DFT results

Formula  System  Theory  Ag–C(ligand) distance (mean) [angstrom]  Mean Ag–O(water) bond distance [angstrom]  Number of H-bonds donated to outer-shell waters  Number of H-bonds accepted from outer-shell waters
neutral complex [Ag(CN)(H₂O)] in water  linear, singlet, ligand bound by 1 C; ligand, in any protonation state: cyanide  B3LYP-D4/C-PCM with 12 explicit outer waters  2.034  2.147  2  2